Simulation summary

- reaction MoCp2Cl2* → MoCpCl2* + (Cp)* on Mo(110) precovered with 9.1 NH per nm², 1.75 nm² cell: rev-vdW-DF2 (remark: this method missed its lab check on clean surfaces' barriers; the layer has a lower arrangement that the search missed; the layer rearranges into a higher form than its reference, and a lower one may exist; the clean surface's value is doubtful; the clean surface was searched harder than the layer; only an estimate, as no saddle converged; it binds differently on the clean surface) change in apparent activation energy relative to the clean surface, both measured from the gas phase 2.37 eV
- the reaction Ni(CH2CHCH2)2* → Ni(CH2CHCH2)(CH2CCH2)* + H* on Ni-terminated δ-Ni2Si(100) (axes b < a < c) precovered with 5.7 Cl per nm², 1.05 nm² cell: optB88-vdW//rev-vdW-DF2 (remark: the same calculation in rev-vdW-DF2 missed its lab check on clean surfaces' barriers; the layer rearranges into a higher form than its reference, and a lower one may exist; DFT didn't follow the whole path; it binds differently on the clean surface) change in apparent activation energy relative to the clean surface, both measured from the gas phase 1.31 eV
- RuF5* → RuF4* + F* on RuAl(100), Al-terminated, 2.8 CH3CH(CH2)CH3 nm⁻² precoverage, 1.07 nm² cell: optB88-vdW//rev-vdW-DF2 (remark: the same calculation in rev-vdW-DF2 missed its lab check on clean surfaces' barriers) change in apparent activation energy relative to the clean surface, both measured from the gas phase 0.35 eV
- reaction Ir(EtCp)(cod)* → Ir(cod)* + (EtCp)* on Ir(211) precovered with 5.5 H per nm², 1.82 nm² cell, cod: 1,5-cyclooctadiene: r²SCAN+rVV10//rev-vdW-DF2 (remark: the same calculation in rev-vdW-DF2 missed its lab check on clean surfaces' barriers; the barrier may be far too high, as the path may not begin at the reactant's lowest pose; the clean surface was searched harder than the layer; DFT didn't follow the whole path; it binds differently on the clean surface) change in apparent activation energy relative to the clean surface, both measured from the gas phase 3.62 eV
- reaction Rh(EtCp)(cod)* → Rh(cyclo[CH2CH2CHCHCH2CHCHCH])(EtCp)* + H* on Rh(211) precovered with 7.9 NH per nm², 1.78 nm² cell, cod: 1,5-cyclooctadiene: rev-vdW-DF2 (remark: this method missed its lab check on clean surfaces' barriers; it binds differently on the clean surface) change in apparent activation energy relative to the clean surface, both measured from the gas phase 2.81 eV
- reaction SiH3Cl* → SiH3* + Cl* on Si-terminated MnP-type RhSi(011) (axes b < a < c) precovered with 8.8 Cl per nm², 1.58 nm² cell: RPBE//rev-vdW-DF2 (remark: it binds differently on the clean surface; the clean surface's value is doubtful) change in apparent activation energy relative to the clean surface, both measured from the gas phase 2.76 eV
- reaction AlH(CH3)2* → AlH(CH3)* + CH3* on the Al/Ni termination of NiAl(110) precovered by iPr-amd at 1.2 per nm², 1.64 nm² cell, iPr-amd: N,N'-diisopropylacetamidinate: optB88-vdW//rev-vdW-DF2 (remark: the same calculation in rev-vdW-DF2 missed its lab check on clean surfaces' barriers; the clean surface's cell may differ in width) change in apparent activation energy relative to the clean surface, both measured from the gas phase 0.03 eV
- dissociation of adsorbed HCHO into adsorbed CH2 and O on Ru(0001) with 1.9 preadsorbed Cp ligands per nm², 1.59 nm² cell: r²SCAN+rVV10//rev-vdW-DF2 (remark: the same calculation in rev-vdW-DF2 missed its lab check on clean surfaces' barriers; the clean surface's cell may differ in width) change in apparent activation energy relative to the clean surface, both measured from the gas phase 0.08 eV
- SiH3CH3* → CH3* + SiH3* on the Co/Si-terminated CoSi(100) surface with 0.6 iPr-dad nm⁻² preadsorbed, 1.56 nm² cell, iPr-dad: 1,4-diisopropyl-1,4-diazabutadiene: RPBE//rev-vdW-DF2 (remark: the barrier may be too high, as the path starts above the reactants' lowest state; the clean surface was searched harder than the layer; the clean surface's value is doubtful; the clean surface's cell may differ in width) change in apparent activation energy relative to the clean surface, both measured from the gas phase 0.23 eV
- SiH3N(CH3)2* → SiH2N(CH3)2* + H* on CoSi2(111), Si-terminated, 1.8 PF3 nm⁻² precoverage, 1.12 nm² cell: RPBE//rev-vdW-DF2 (remark: the clean surface was searched harder than the layer; the clean surface's value is doubtful) change in apparent activation energy relative to the clean surface, both measured from the gas phase 0.22 eV
- reaction SiH3CH3* → CH3* + SiH3* on Ni/Si-terminated NiSi(111) precovered with 1.9 Me-amd per nm², 1.54 nm² cell, Me-amd: N,N'-dimethylacetamidinate: RPBE//rev-vdW-DF2 (remark: the barrier may be too high, as the path starts above the reactants' lowest state; the layer rearranges into a higher form than its reference, and a lower one may exist; the search may have missed a lower arrangement of the layer; the clean surface was searched harder than the layer; only an estimate, as no saddle converged; the clean surface's cell may differ in width; it binds differently on the clean surface) change in apparent activation energy relative to the clean surface, both measured from the gas phase 0.24 eV